Calculated properties

According to v2-sregTM, In₄NAs₃ (P3m1) (+2% uniaxial strain along [0001]) has a DOS within ~0.2 eV of EF of 0.100 states/eV per atom.
According to DFT-PBEsol, SnAu2SbBi2 (Cm) (at 3 GPa) (remark: doubtful: the k-mesh, or the interpolation on it, may be too coarse) has a DOS within ~0.2 eV of EF of 0.345 states/eV per atom.
According to DFT-PBEsol, BaAg₂SbSi (I4mm) has a DOS within ~0.2 eV of EF of 0.272 states/eV per atom.
At the DFT (LDA) level, SiGe (I-4m2) (on the lattice of SiSn) shows a DOS within ~0.2 eV of EF of 0.442 states/eV per atom and an average electron speed at the Fermi level of 11.71 10⁵ m/s.
According to MVS, intermetallic Pd₂Au₃AgIn₃ (P6̄2m) (at 2.5 GPa) (remark: doubtful) has a DOS within ~0.2 eV of EF of 0.288 states/eV per atom.
According to OFR2, intermetallic NbW₂Pt₂Al₄ (C222) (at 2 GPa) (remark: doubtful: the average over energy may be far from the value at the Fermi level itself, and can even change the other way) has a DOS within ~0.2 eV of EF of 0.685 states/eV per atom.
According to r2SCAN+SOC, NbMoPt6 (P4/mmm) has a DOS within ~0.2 eV of EF of 0.707 states/eV per atom, a largest local magnetic moment (spin contribution) of 1.911 Bohr magnetons and a maximum absolute local orbital moment of 0.051 Bohr magnetons.
According to GAM, intermetallic Ta₃Nb₂Rh (P4/mmm) has a DOS within ~0.2 eV of EF of 0.862 states/eV per atom.
According to LDA+SOC, CuFePb (P4/nmm) has a DOS within ~0.2 eV of EF of 0.606 states/eV per atom, a largest local magnetic moment (spin contribution) of 2.241 Bohr magnetons and a maximum absolute local orbital moment of 0.066 Bohr magnetons.
At the DFT-PBEsol level, intermetallic FeNi₃ (I4/mmm) shows a DOS within ~0.2 eV of EF of 0.993 states/eV per atom, an average electron speed at the Fermi level of 2.408 10⁵ m/s, a spin polarization near EF of -66.76 %, a polycrystalline shear modulus in the Voigt-Reuss-Hill approximation of 107.2 GPa, a VRH Young's modulus of 277.4 GPa and a single-crystal elastic constant C11 of 309.3 GPa.
At the DFT-PBEsol level, intermetallic RePd₅Sn (P4/mmm) shows a DOS within ~0.2 eV of EF of 0.917 states/eV per atom.
At the LAK level, the tantalum silicide Ta₂Si (I4/mmm) shows a DOS within ~0.2 eV of EF of 0.403 states/eV per atom and an average electron speed at the Fermi level of 6.252 10⁵ m/s.
According to DFT (LDA), intermetallic TiV₂W (Immm) has a DOS within ~0.2 eV of EF of 1.390 states/eV per atom and an average electron speed at the Fermi level of 3.117 10⁵ m/s.
At the HSEsol+SOC level, intermetallic CaLaIrZn (Amm2) (-0.75% uniaxial strain along [001]) shows a DOS within ~0.2 eV of EF of 0.527 states/eV per atom, an average electron speed at the Fermi level of 4.005 10⁵ m/s, a ΔE vs. the undeformed cell of 0.271 meV/atom and a uniaxial stress (tension positive) of -0.453 GPa.
At the LAK level, intermetallic ZrAu₇ (Fm3̄m) shows a DOS within ~0.2 eV of EF of 0.821 states/eV per atom.
According to hybrid DFT (HSE06), Ti₃Pd₃Si₂Ge (P6̄) has a DOS within ~0.2 eV of EF of 0.272 states/eV per atom.
At the BLYP level, intermetallic Ca₂Pt₂Al (Immm) (-0.75% uniaxial strain along [001]) shows a DOS within ~0.2 eV of EF of 0.426 states/eV per atom, a ΔE vs. the undeformed cell of 0.283 meV/atom and a uniaxial stress (tension positive) of -0.661 GPa.
According to rVV10, δ-Sb₂Te (+4.5% shear strain between [11-20] and [1-100]) has a DOS within ~0.2 eV of EF of 0.084 states/eV per atom, a ΔE vs. the undeformed cell of 5.453 meV/atom and a shear stress of 1.095 GPa.
At the DFT (r2SCAN) level, the chromium vanadium molybdenum oxide CrV₂MoO₆ (R3) (-0.8% biaxial strain in the (0001) plane) (remark: doubtful) shows a DOS within ~0.2 eV of EF of 0.637 states/eV per atom, a spin polarization near EF of -23.52 % and a largest local magnetic moment (spin contribution) of 2.640 Bohr magnetons.
According to r2SCAN+SOC, HfMnCoSn (F-43m) (on the lattice of TiMnCoSn) (remark: doubtful: the run may have ended in a false, metastable or unconverged electronic or spin state) has a DOS within ~0.2 eV of EF of 1.405 states/eV per atom, a largest local magnetic moment (spin contribution) of 2.744 Bohr magnetons and a maximum absolute local orbital moment of 0.078 Bohr magnetons.
At the rMS-RPBEl level, Ni2Pt (P-3m1) (on the lattice of Ir2Pt) shows a DOS within ~0.2 eV of EF of 1.217 states/eV per atom, an average electron speed at the Fermi level of 3.075 10⁵ m/s, a spin polarization near EF of -69.94 % and a largest local magnetic moment (spin contribution) of 0.931 Bohr magnetons.
According to MS1, Cu₂GeTe₃ (Imm2) (+1% uniaxial strain along [001], other dimensions held) has a DOS within ~0.2 eV of EF of 0.165 states/eV per atom.
According to DFT (r2SCAN), HfV₂SiC₄ (P3m1) has a DOS within ~0.2 eV of EF of 0.540 states/eV per atom.
According to hybrid DFT (HSE06), Ru₃Ni₃Ge₂Si₂ (Cm) has a DOS within ~0.2 eV of EF of 0.349 states/eV per atom.
At the DFT (LDA) level, intermetallic CuCo₃ (P6̄m2) (remark: doubtful: the average over energy may be far from the value at the Fermi level itself, and can even change the other way) shows a DOS within ~0.2 eV of EF of 0.998 states/eV per atom.
At the hybrid DFT (HSE06) level, La2Sc4As2S (Cm) (-2.4% biaxial strain in the (001) plane, other dimensions held) shows a DOS within ~0.2 eV of EF of 0.571 states/eV per atom, a ΔE vs. the undeformed cell of 13.32 meV/atom and an average in-plane stress (σxx + σyy)/2 (tensile > 0) of -3.864 GPa.
At the DFT (r2SCAN) level, CrB-type NbB (Cmcm) (-2% uniaxial strain along [100]) shows a DOS within ~0.2 eV of EF of 0.228 states/eV per atom, an average electron speed at the Fermi level of 6.321 10⁵ m/s, a ΔE vs. the undeformed cell of 6.363 meV/atom and a uniaxial stress (tension positive) of -9.071 GPa.
According to DFT (LDA), SbBSe (R3̄m) has a DOS within ~0.2 eV of EF of 0.142 states/eV per atom.
According to SCAN+rVV10, the scandium silver arsenide ScAg₅As (P4/mmm) (on the lattice of ScPd5As) has a DOS within ~0.2 eV of EF of 0.463 states/eV per atom.
At the DFT-PBEsol level, intermetallic YPd₂In₃ (P6/mmm) shows a DOS within ~0.2 eV of EF of 0.414 states/eV per atom, a polycrystalline shear modulus in the Voigt-Reuss-Hill approximation of 45.44 GPa, a VRH Young's modulus of 118.7 GPa, a single-crystal elastic constant C11 of 141.7 GPa, a single-crystal elastic constant C12 of 65.83 GPa and a single-crystal elastic constant C13 of 81.05 GPa.
According to DFT-PBEsol, intermetallic FeCoPt₅ (R3m) has a DOS within ~0.2 eV of EF of 1.014 states/eV per atom, a spin polarization near EF of -22.17 % and a largest local magnetic moment (spin contribution) of 2.918 Bohr magnetons.
According to rev-vdW-DF2, Nb₄SiC₅ (R3m) (on the lattice of Ge4SiC5) has a DOS within ~0.2 eV of EF of 0.609 states/eV per atom.